SrCaAuAl in Amm2, orthorhombic, cell parameters taken from SrCaAuZn / HSE06 hybrid DFT / calculated energy band gap: 0.00 eV
Mg2CdHgTe4 in I-4, tetragonal / HISS+SOC / V/N: 34.0 Å³/atom
Ca2TaN3 in C2/c, monoclinic / r2SCAN meta-GGA / V/N: 15.3 Å³/atom
Na3Ag3Sb2 in R-3m / evGW0@PBEsol / calculated energy band gap: 0.59 eV